First-principles data

When a surface Mo atom (bonded to 10 Mo, and to 2 C of the adsorbate; 0.2 Å above the adsorbate-free surface's top heavy atom) beside intact adsorbed HfCp(NMe2)3 on bare Mo(110) (coverage 0.89 per nm²) is calculated with RPBE ΔSCF on r2SCAN+rVV10 geometries (remark: its lab check passed, but had no case like this; partly dissociated, with a bond stretched by over 18%), the BE(Mo 3d5/2) relative to the Fermi edge with single-line experimental calibration is 227.95 eV and the EB(Mo 3d5/2) − EB(substrate Mo 3d5/2) is 0.05 eV.